First-principles data

[r²SCAN+rVV10] monoclinic Hf0.5Zr0.5O2, space group P21/c, doped with zinc (3.12% of cation sites) and containing 1.56% compensating oxygen vacancies, in-plane lattice fixed to the polar phase's (111) plane at 0% biaxial strain, most stable orientation of this phase, one Zr16Hf15ZnO63 special quasirandom structure (remark: not checked against measurements; the monoclinic phase is strongly distorted): mean static permittivity (at fixed strain) = 28.6, static permittivity normal to the film (at fixed strain, with its long axis at about 55° to the film's normal, its twofold axis at about 55° to the film's normal and the normal within its acute angle) = 22.7, mean optical permittivity = 4.69, lowest principal static permittivity (at fixed strain) = 16.7, middle principal static permittivity (at fixed strain) = 23.8, highest principal static permittivity (at fixed strain) = 45.4
[r²SCAN+rVV10 with PBEsol's Born charges and ε∞] perovskite BaTiO3 with 1 Ca for Ba in 8 formula units, stress-free, space group R3m, pseudocubic axes a ≤ b ≤ c, single domain at 0 K and fixed strain (remark: this method missed its lab check; functionals disagree over twofold along one direction; functionals give different space groups; the cell is polar, so this may be a frozen ferroelectric's response): mean static permittivity = 68.2, static permittivity along a = 68.2, static permittivity along b = 68.2, static permittivity along c = 68.2
[GGA-PBEsol] ZrO2:Mg (Pca2₁, 6.25% cation-site substitution, 3.12% of O sites vacant for charge balance), (111) film, biaxial strain ε = 0%, one quasi-random cation arrangement in a Zr30Mg2O62 cell (remark: not checked against measurements; linear only in small fields): mean static permittivity (at fixed strain) = 28.7, static permittivity normal to the film (at fixed strain) = 29.6, static permittivity along the long axis a (at fixed strain) = 21.6, static permittivity along b (at fixed strain) = 27.4, static permittivity along the polar axis c (at fixed strain) = 36.9
[r²SCAN+rVV10] HfO2:Y (Pca2₁, 6.25% cation-site substitution, 1.56% of O sites vacant for charge balance), (111) film, biaxial strain ε = -2%, one quasi-random cation arrangement in a Hf30Y2O63 cell (remark: not checked against measurements): mean static permittivity (at fixed strain) = 20.1, static permittivity normal to the film (at fixed strain) = 21.1, mean optical permittivity = 4.68, static permittivity along the long axis a (at fixed strain) = 17.8, static permittivity along b (at fixed strain) = 21.1, static permittivity along the polar axis c (at fixed strain) = 21.4